Simulation summary

HfS₂Se₂Zr, free-standing 2D crystal; PBEsol; EA 5.16 eV
Ag₂AsS₄Tl [I222, no. 23], (010) slab, film thickness 10.2 Å; PBEsol; EA 4.45 eV
BaCa₃Se₄ [P4/mmm, no. 123], (110) slab, film thickness 9.2 Å; rev-vdW-DF2; EA 2.44 eV
AgGaP2Se6 [P-31c], sheet, 2 layers; SCAN; EA 4.53 eV
K4ZnSb2 [R-3m], (11-20) surface, 8.9 Å film; HSE12; EA 2.38 eV
I₆Pb₅S₂ [C2/m, no. 12], free-standing 2D crystal, number of layers: 3; r2SCAN; EA 3.89 eV
Mg₂O₃Zn [Cmmm, no. 65], (010) slab, film thickness 6.4 Å; HSE06; EA 2.25 eV
CdPb₃S₅Sn [R3m, no. 160], (112̄0) slab, film thickness 4.1 Å; HSE06; EA 2.83 eV
H₄NiRb₂ [I4/mmm, no. 139], (100) slab, film thickness 11.7 Å; r2SCAN; EA 1.71 eV
Cs₂Po₅ [C2/m, no. 12], (001) slab, film thickness 5.3 Å; HSE06; EA 2.49 eV
CdZn4Se4Te [I-4m2], (100) surface, 8.2 Å film; r2SCAN; EA 3.75 eV
CaSnSr, thin film exposing the (110) face, thickness t ≈ 11 Å; HSE06; EA 2.60 eV